cubic perovskite SrTiO₃, Ni_Ti, 1 out of 8; DFT (PBEsol); substitution energy 8.17 eV
Pb3Si5 [Pmm2], P substituting for Si (site 2 of 5), 1 in 20; DFT (PBEsol); substitution energy -0.28 eV
LaRuSi [P4/nmm], As substituting for Si, 1 in 8; DFT (PBE); substitution energy -0.20 eV
La₂SnS₅ [Pbam], Ga_Sn, 1 out of 4; PET-OMAD-S (machine-learned potential) (remark: doubtful: it relaxed to a cell whose proportions differ from the given one's by over 8%); substitution energy 0.19 eV
InGaSe₂ [R3m], Cd_Ga, 1 out of 7; PBE+D4 (remark: doubtful: it includes the strain energy of another functional's geometry); substitution energy 0.55 eV
NbWSe2Te2 [P-6m2], Sb substituting for W, 1 in 4; MACE-MPA-0 (machine-learned potential) (remark: doubtful: it includes the strain energy of another functional's geometry); substitution energy 2.32 eV
CoPt₂NiSi₄ [Pm], Fe_Ni, 1 out of 4; DFT (r2SCAN); substitution energy 0.46 eV
Nb₂WMoSe₈ [Pmm2], Br_Se (site 2 of 4), 1 out of 16; PET-OMAD-S (machine-learned potential) (remark: doubtful: it includes the strain energy of another functional's geometry); substitution energy -0.46 eV
W₃MoSi₈ [P2/m], Nb_W (site 1 of 2), 1 out of 6; DFT (PBE) (remark: doubtful: it includes the strain energy of another functional's geometry); substitution energy -0.48 eV
NaCl-type LaTe, Br_Te, 1 out of 16; rSCAN (remark: doubtful: it includes the strain energy of another functional's geometry); substitution energy 0.66 eV
ZnN₂O₆ [Pa-3], Ga_Zn, 1 out of 4; MACE-MPA-0+D3(BJ) (machine-learned potential); substitution energy -0.10 eV
In₅AlN₆ [P3m1], Si_N (site 1 of 6), 1 out of 18; SevenNet-l3i5 (machine-learned potential); substitution energy 2.85 eV
LaRu₂Cd₂B [P4/mmm], Ir_Ru, 1 out of 8; MACE-MPA-0 (machine-learned potential); substitution energy -1.20 eV
Sn₅Ge₃ [P-43m], Al_Ge, 1 out of 12; DFT (PBEsol) (remark: doubtful); substitution energy 0.14 eV
CoWP [Pnma], Ni substituting for Co, 1 in 8; MACE-MPA-0 (machine-learned potential); substitution energy 0.34 eV
Zn₂Sn₃O₈ [P6₃mc], In_Zn (6-fold site), 1 out of 4; MACE-MPA-0 (machine-learned potential); substitution energy -0.40 eV
alpha-Sn [Fd-3m], P_Sn, 1 out of 32; PET-OMat-S (machine-learned potential); substitution energy 0.44 eV
TiCoGa₅ [P4/mmm], Zr_Ti, 1 out of 4; SevenNet-l3i5 (machine-learned potential); substitution energy -0.58 eV
Ge₅SiN₈ [Pm], Sb_Ge (site 1 of 5), 1 out of 10; WC (remark: doubtful: it includes the strain energy of another functional's geometry); substitution energy 3.51 eV
CaPd5 [P6/mmm], Cd substituting for Ca, 1 in 6; PET-OMAD-S (machine-learned potential); substitution energy 2.35 eV
NbWMoC₃ [P3m1], B_C (next to 3 Mo and 3 Nb), 1 out of 12; rev-vdW-DF2 (remark: doubtful: it includes the strain energy of another functional's geometry); substitution energy 0.98 eV
WMoS₂Se₂ [P3m1], P_Se (next to 3 Mo), 1 out of 8; MACE-MPA-0+D3(BJ) (machine-learned potential); substitution energy 1.04 eV
Ba₂TiSnO₆ [Fm-3m], Bi_Sn, 1 out of 4; SCAN (remark: doubtful: it includes the strain energy of another functional's geometry); substitution energy 3.55 eV
AlB2-type MgB₂, Cd_Mg, 1 out of 8; MACE-MPA-0 (machine-learned potential); substitution energy 2.12 eV
zinc-blende CdTe [F-43m], Mn substituting for Cd, 1 in 16; PET-OMat-S (machine-learned potential); substitution energy 0.64 eV
Y₂Sc₂InN₅ [R3m], Hg_In, 1 out of 4; DFT (PBEsol) (remark: doubtful); substitution energy 3.12 eV
MoW₂N₃ [R32], P_N, 1 out of 12; DFT (r2SCAN); substitution energy 0.93 eV
GeSb₂Te₄ [R3m], Pb_Sb (site 2 of 2), 1 out of 8; DFT (LDA) (remark: doubtful: it includes the strain energy of another functional's geometry); substitution energy -0.44 eV
AlB2-type HfB₂, Ga_B, 1 out of 16; MACE-MPA-0 (machine-learned potential); substitution energy 3.44 eV
Li₆SbBi [R-3m], Te_Bi, -0.5% biaxial strain in the (0001) plane (cubic {111}), 1 in 4 substituted; DFT (PBE) (remark: doubtful: it includes the strain energy of another functional's geometry); substitution energy -0.38 eV
Mn₂AlB₂ MAB phase, Ni_Mn, 1 out of 10; PET-OMat-S (machine-learned potential); substitution energy 0.88 eV
WMoSeTe₃ [P3m1], Bi_Te (site 3 of 3), 1 out of 12; PET-OMat-S (machine-learned potential) (remark: doubtful: it includes the strain energy of another functional's geometry); substitution energy 1.29 eV